Formula  Case  Theory  Remark  Result
amorphous SiO2 with 4.1 OH per 100 Å² of surface  reaction O-H* + RuCpEt(CO)2 → O-RuEt(CO)2* + CpH (RuCpEt(CO)2 = dicarbonyl(cyclopentadienyl)(ethyl)ruthenium) at a full inhibitor layer of bis(dimethylamino)dimethylsilane (bound by SiMe2(NMe2)2 + H* → SiC4H12N* + C2H7N; 2.1 per nm²), less one molecule per cell,, at a gas pressure of 10 Pa, in a 1.45 nm² simulation cell  transition-state theory on r2SCAN+rVV10  not checked against measurements; one patch of a glass that a learned potential made; the reference layer relaxed to a lower form; the slab has a lower form; with estimated vibrations  log10 of the pre-exponential factor for the reaction from the adsorbed state in s⁻¹ at 250 °C 12.0; common logarithm of the forward reaction rate coefficient (per second, from the adsorbed state) at 250 °C -7.2
clean W(110) surface  reaction Ta(NtBu)(NMe2)3 → C10H26N4Ta* + H* (by C-H scission; Ta(NtBu)(NMe2)3 = (tert-butylimido)tris(dimethylamido)tantalum) at a full inhibitor layer of aniline (bound by aniline → C6H6N* + ½ H2; 2.7 per nm²), less one molecule per cell,, lateral cell area: 1.48 nm²  r2SCAN+rVV10  -  reacting C-H distance at the transition state 1.51 Å; reacting H-W distance at the transition state 1.82 Å; reacting C-W distance at the transition state 2.54 Å
clean Ru(0001) surface  dimethylbis(methylcyclopentadienyl)hafnium adsorbed, lateral cell area: 1.57 nm²  transition-state theory on rev-vdW-DF2//r2SCAN+rVV10  this method missed its lab check on desorption; the adsorbed molecule has a nearly broken bond  Arrhenius activation energy of molecular desorption at 250 °C 2.61 eV; decadic logarithm of the molecular desorption rate constant in s⁻¹ at 150 °C -11.4; decadic logarithm of the molecular desorption rate constant in s⁻¹ at 250 °C -5.4; decadic logarithm of the molecular desorption rate constant in s⁻¹ at 350 °C -1.4; decadic logarithm of the molecular desorption rate constant in s⁻¹ at 450 °C 1.5
amorphous HfO2 with 6.7 OH per 100 Å² of surface  reaction MoOCl4 → MoOCl4* (in which the surface's O-H bond parts), lateral cell area: 1.19 nm²  optB88-vdW//r2SCAN+rVV10  r2SCAN+rVV10 missed its lab check on barriers; a structure isn't fully relaxed; includes a rearrangement of the surface; its electronic state is in doubt; one patch of a glass that a learned potential made; other bonds change too  surface reaction barrier starting from the adsorbed state 1.69 eV
clean TiN(100)  reaction InMe3 → InMe2* + Me* (InMe3 = trimethylindium) at a full inhibitor layer of aniline (bound by aniline → C6H6N* + ½ H2; 4.5 per nm²), at a gas pressure of 10 Pa, in a 1.78 nm² simulation cell  transition-state theory on r2SCAN+rVV10  not checked against measurements; a higher saddle may lie on the way; no saddle was found; the product can fall back, so it assumes a further step that takes 1 s; the products lie above the transition state; with estimated vibrations  lg(r_net / s⁻¹) per site, competing pathways excluded, T = 150 °C -32.7; lg(r_net / s⁻¹) per site, competing pathways excluded, T = 250 °C -29.2; lg(r_net / s⁻¹) per site, competing pathways excluded, T = 350 °C -26.8
clean Cu(100) surface  reaction [C4H9S]* + HfCl4 → Cl* + [C4H9S]HfCl3 at a full inhibitor layer of butanethiol (bound by BuSH → C4H9S* + ½ H2; 5.9 per nm²), lateral cell area: 1.01 nm²  r2SCAN+rVV10  not checked against measurements; a higher saddle may lie on the way; from a constrained structure, not a true saddle; the true top may be higher  TS energy relative to separated reactants 1.73 eV; surface reaction barrier starting from the adsorbed state 2.07 eV